Simulation summary

Ag2Ca3Zn4 (space group C2/m) was studied in DFT-r2SCAN, where its modulus of rigidity equals 17.7 GPa, its tensile modulus equals 47.1 GPa, its Poisson ratio equals 0.33, its crystal density equals 4.96 g/cc, its inverse volume compressibility equals 41.5 GPa and its elastic anisotropy index Aᵁ equals 0.79. Al7GaSr2 (space group P-4m2) was studied in DFT-r2SCAN, where its interband ε2 averaged over 800–2500 nm equals 20. Within r2SCAN shifted to the HSE06 gap, AcLiO5Te (space group C2/c) is found to have a refractive index n for 589 nm light polarised at 20° to the c axis of 1.86, a refractive index for 589 nm light polarised parallel to the b-axis of 1.90 and a refractive index at 589 nm in a direction 37° from the a axis of 1.92. Within r2SCAN shifted to the HSE06 gap, Na4ZnPd3O8 (space group C2/m) is found to have a calculated energy difference ΔE (absorption onset minus band gap) of 0.52 eV, an energy at which direct absorption first reaches 10 per micrometre of 2.75 eV, a direct contribution to the absorption coefficient at 589 nm of 0.00 per μm and an ideal solar cell efficiency for a 0.5 μm thick absorber with direct absorption only of 14.0 %.